Calculated properties

At the r2SCAN+rVV10 level, the etch step (*Si)2(*SiH)Si(OH) + HCl(g) → (*Si)2SiCl(OH) + *SiH2 (HCl breaking the Si-Si dimer bond) on (2×1)-reconstructed Si(100) with OH/H-capped dimers (one of each per dimer), every OH on the same side of the row (1.18 nm² cell) shows a silicon-chlorine distance in the transition-state geometry, for the bond that forms of 3.17 Å, a silicon-hydrogen distance in the transition-state geometry, for the bond that forms of 1.78 Å, a chlorine-hydrogen distance in the transition-state geometry, for the bond that breaks of 1.79 Å, a Si-Si interatomic distance at the saddle point, a bond the reaction breaks of 2.77 Å and a lower bound on ν‡, the imaginary frequency at the saddle point of 680 cm^-1.